Simulation summary

[DFT (r2SCAN)] tetragonal ordered Zr2.5Ti0.5Ir (#115) (remark: doubtful: the cell and its end members may not have kept one structure): energy of mixing from Ti3Ir and Zr3Ir in the Pm-3n structure = 23.47 meV/atom
[rSCAN] rhombohedral ordered Zr1.5Ti1.5Ir (#155) (remark: doubtful: it includes the strain energy of another functional's geometry): energy of mixing from Ti3Ir and Zr3Ir in the Pm-3n structure = 34.66 meV/atom